perovskite CaTiO3, (110) film clamped to the lattice of SrRuO3, space group Pna21, pseudocubic axes a ≤ b by r2SCAN+rVV10 (remark: not checked against measurements; the cell is polar, so this may be a frozen ferroelectric's response) → ionic polarisation using formal charges 17.1 μC cm⁻²
anatase TiO2:Y (2 Y replacing Ti, 1 O vacancy, 16-formula-unit cell), lowest-energy configuration found, zero stress, space group P1, axes of the ideal anatase cell with a ≤ b by PBEsol (remark: not checked against measurements; the anatase cell is probably only metastable; functionals disagree on whether it's polar; the cell is polar, so this may be a frozen ferroelectric's response; includes local shifts around the defects) → ionic polarisation using formal charges 3.1 μC cm⁻²
(Al, F) co-doped rutile TiO2 with 1 Al replacing Ti and 1 F replacing O in 8 formula units, lowest-energy config. found, stress = 0, SG Cm, ideal rutile axes, a ≤ b by PBEsol (remark: not checked against measurements; the cell is polar, so this may be a frozen ferroelectric's response; undoped rutile TiO2 comes out much too soft; includes local shifts around the defects) → ionic polarisation using formal charges 10.3 μC cm⁻²
anatase TiO2:Lu (2 Lu replacing Ti, 1 O vacancy, 16-formula-unit cell), lowest-energy configuration found, zero stress, space group P1, axes of the ideal anatase cell with a ≤ b by r2SCAN+rVV10 (remark: not checked against measurements; functionals disagree on whether it's polar; the cell is polar, so this may be a frozen ferroelectric's response; includes local shifts around the defects) → ionic polarisation using formal charges 1.5 μC cm⁻²
rutile TiO2 with 4 O replaced by F and 1 titanium vacancy in a supercell of 16 formula units, most stable ordering identified (P1), optimized at zero stress, undistorted rutile axes labeled so that a ≤ b by PBEsol (remark: not checked against measurements; the cell is polar, so this may be a frozen ferroelectric's response; undoped rutile TiO2 comes out much too soft; includes local shifts around the defects) → ionic polarisation using formal charges 8.5 μC cm⁻²
SrTiO3 crystallized in a perovskite lattice, (001) film clamped to the lattice of SrIrO3, space group Ima2, pseudocubic axes a ≤ b by PBEsol (remark: not checked against measurements; the cell is polar, so this may be a frozen ferroelectric's response; omits the quantum motion that keeps real SrTiO3 non-polar) → ionic polarisation using formal charges 18.6 μC cm⁻²
(In, Cl) co-doped rutile TiO2 with 1 In replacing Ti and 1 Cl replacing O in 8 formula units, lowest-energy config. found, stress = 0, SG Cm, ideal rutile axes, a ≤ b by LDA (remark: not checked against measurements; the cell is polar, so this may be a frozen ferroelectric's response; undoped rutile TiO2 comes out much too soft; includes local shifts around the defects) → ionic polarisation using formal charges 16.7 μC cm⁻²
TiO2 with a rutile-type crystal structure, (110) film clamped to the lattice of RuO2, space group Cmm2, the ideal rutile cell's axes a ≤ b by LDA (remark: not checked against measurements; the cell is polar, so this may be a frozen ferroelectric's response; undoped rutile TiO2 comes out much too soft) → ionic polarisation using formal charges 29.3 μC cm⁻²